First-principles data

Within r2SCAN, SrRu3O12 (space group R3c) is found to have a field gradient Vzz (Sr) of -3.54 ×10²¹ V/m², a field gradient's asymmetry (Sr) of 0.00, a quadrupole coupling size (Sr) of 26.1 MHz, a highest NQR line (Sr) of 4.35 MHz, a field gradient Vzz (Ru) of -9.90 ×10²¹ V/m² and a field gradient's asymmetry (Ru) of 0.46. HgInNpI6 (space group P312) was studied in r2SCAN+U, where its field gradient Vzz (In) equals -0.96 ×10²¹ V/m², its field gradient's asymmetry (In) equals 0.42, its quadrupole coupling size (In) equals 17.9 MHz, its highest NQR line (In) equals 2.95 MHz, its field gradient Vzz (I) equals 34.1 ×10²¹ V/m² and its field gradient's asymmetry (I) equals 0.69. Within r2SCAN, ZrV6Ga6 (space group Immm) is found to have a field gradient Vzz (Zr) of -1.93 ×10²¹ V/m², a field gradient's asymmetry (Zr) of 0.63, a quadrupole coupling size (Zr) of 8.22 MHz and a highest NQR line (Zr) of 2.31 MHz. Within r2SCAN, Nb4V2Ge3C3 (space group C2/c) is found to have a field gradient Vzz (V) of 0.98 ×10²¹ V/m², a field gradient's asymmetry (V) of 0.13, a quadrupole coupling size (V) of 1.24 MHz and a highest NQR line (V) of 0.264 MHz. Within r2SCAN+U, Tl2CrSnF6 (space group Pmmn) is found to have a field gradient Vzz (Sn) of -15.5 ×10²¹ V/m² and a field gradient's asymmetry (Sn) of 0.87. NaHI2O6 (space group C2/c) was studied in r2SCAN, where its field gradient Vzz (Na) equals -0.93 ×10²¹ V/m², its field gradient's asymmetry (Na) equals 0.96, its quadrupole coupling size (Na) equals 2.33 MHz, its highest NQR line (Na) equals 1.33 MHz, its field gradient Vzz (H) equals 0.59 ×10²¹ V/m² and its field gradient's asymmetry (H) equals 0.20. KCuHgBr4 (space group P21/m) was studied in r2SCAN+rVV10, where its field gradient Vzz (K) equals 0.59 ×10²¹ V/m², its field gradient's asymmetry (K) equals 0.71, its quadrupole coupling size (K) equals 0.856 MHz, its highest NQR line (K) equals 0.463 MHz, its field gradient Vzz (Cu) equals 7.05 ×10²¹ V/m² and its field gradient's asymmetry (Cu) equals 0.36. Within r2SCAN+rVV10, Tl3CeSb2Te6 (space group C2/m) is found to have a field gradient Vzz (Sb) of -2.93 ×10²¹ V/m², a field gradient's asymmetry (Sb) of 0.23, a quadrupole coupling size (Sb) of 38.4 MHz and a highest NQR line (Sb) of 11.4 MHz.